Q: What does HSE06//r²SCAN+rVV10 give for (2×1)-reconstructed Ge(100) carrying one H on every dimer atom and 4.7 adsorbed HCl/nm² (simulation cell with a 1.28 nm² cross-section parallel to the surface) (remark: a rebuilt layer, which a real surface needn't reach; r2SCAN+rVV10 missed its lab check on level shifts)?
A: The HOMO level of the slab's upper half relative to vacuum is -6.19 eV and the E_CBM − E_vac for the slab's top half is -4.23 eV.

Q: What does HSE06 ΔSCF on r²SCAN+rVV10 geometries give for an As atom (bonded to 3 H, and to Hf of the surface) of intact adsorbed AsH3 on monoclinic HfO2 (-111) surface after fluorination (18.3 × 10¹⁴ F atoms/cm²) (adsorbed at an areal density of 0.76/nm²) (remark: its lab check passed, but had no case like this; the surface is metastable, as it has a lower form; its calibration, in a metal, may not carry over; a bond of the surface opens)?
A: The E_B(As 3d5/2) (adsorbate-free surface E_vac = 0, calibrated to one experimental line) is 49.25 eV.